Calculated properties

Calculations on hcp Zn (r2SCAN structure) with HSE06 + Boltzmann transport with a constant relaxation time (remark: the same calculation in r2SCAN missed its lab check on Hall coefficients for a constant mean free path; a component's sign depends on the scattering that is assumed) yield a weak-field ordinary Hall coefficient at 295 K with the magnetic field along the a axis of -0.528 ×10⁻¹⁰ m³/C, an ordinary weak-field Hall coefficient at 295 K with the field along the c axis (negative for electron-like carriers) of 2.13 ×10⁻¹⁰ m³/C and a directionally averaged low-field Hall coefficient R0 at T = 295 K of 0.358 ×10⁻¹⁰ m³/C.

Calculations on CaNiGeH (P4/nmm, tetragonal) (r2SCAN structure) with r2SCAN + SOC + Boltzmann transport with a constant mean free path (remark: the same calculation in r2SCAN missed its lab check; so anisotropic that a polycrystal's value can lie far from the mean) yield a weak-field ordinary Hall coefficient at 295 K with the magnetic field along the a axis of 4.94 ×10⁻¹⁰ m³/C, an ordinary weak-field Hall coefficient at 295 K with the field along the c axis (negative for electron-like carriers) of -0.827 ×10⁻¹⁰ m³/C and a directionally averaged low-field Hall coefficient R0 at T = 295 K of 3.02 ×10⁻¹⁰ m³/C.

Calculations on full-Heusler LiPd2Ge (r2SCAN structure) with r2SCAN + Boltzmann transport with a constant relaxation time (remark: this method missed its lab check on Hall coefficients for a constant mean free path; the lattice has imaginary phonons at 295 K in one or more functionals) yield a weak-field ordinary Hall coefficient at 295 K of 0.313 ×10⁻¹⁰ m³/C.

With PBEsol + Boltzmann transport with a constant mean free path, we obtain for Nb5GaSn2 (I4/mcm, tetragonal) (r2SCAN structure) (remark: the same calculation in r2SCAN missed its lab check) a weak-field ordinary Hall coefficient at 295 K with the magnetic field along the a axis of 0.144 ×10⁻¹⁰ m³/C, an ordinary weak-field Hall coefficient at 295 K with the field along the c axis (negative for electron-like carriers) of -6.16 ×10⁻¹⁰ m³/C and a directionally averaged low-field Hall coefficient R0 at T = 295 K of -1.96 ×10⁻¹⁰ m³/C.

Calculations on LaRhSi (P213, cubic) (r2SCAN structure) with r2SCAN + SOC + Boltzmann transport with a constant relaxation time (remark: the same calculation in r2SCAN missed its lab check on Hall coefficients for a constant mean free path) yield a weak-field ordinary Hall coefficient at 295 K of 10.2 ×10⁻¹⁰ m³/C.

Calculations on La2Ni2I (P-6m2, hexagonal) (r2SCAN structure) with HSE06 + Boltzmann transport with a constant relaxation time (remark: the same calculation in r2SCAN missed its lab check on Hall coefficients for a constant mean free path; without dispersion, so weakly bound layers or chains may lie too far apart; the mean Hall coefficient's sign depends on the scattering that is assumed; so anisotropic that a polycrystal's value can lie far from the mean) yield a weak-field ordinary Hall coefficient at 295 K with the magnetic field along the a axis of 2.59 ×10⁻¹⁰ m³/C, an ordinary weak-field Hall coefficient at 295 K with the field along the c axis (negative for electron-like carriers) of 10.5 ×10⁻¹⁰ m³/C and a directionally averaged low-field Hall coefficient R0 at T = 295 K of 5.22 ×10⁻¹⁰ m³/C.

With r2SCAN + Boltzmann transport with a constant relaxation time, we obtain for Zr3Au2Al (Fd-3m, cubic) (r2SCAN structure) (remark: this method missed its lab check on Hall coefficients for a constant mean free path) a weak-field ordinary Hall coefficient at 295 K of 14.7 ×10⁻¹⁰ m³/C.

Calculations on LaGaBi2 (P6/mmm, hexagonal) (r2SCAN structure) with LAK + Boltzmann transport with a constant mean free path (remark: the same calculation in r2SCAN missed its lab check; without dispersion, so weakly bound layers or chains may lie too far apart; a component's sign depends on the scattering that is assumed; so anisotropic that a polycrystal's value can lie far from the mean) yield a weak-field ordinary Hall coefficient at 295 K with the magnetic field along the a axis of 2.20 ×10⁻¹⁰ m³/C, an ordinary weak-field Hall coefficient at 295 K with the field along the c axis (negative for electron-like carriers) of 22.6 ×10⁻¹⁰ m³/C and a directionally averaged low-field Hall coefficient R0 at T = 295 K of 8.99 ×10⁻¹⁰ m³/C.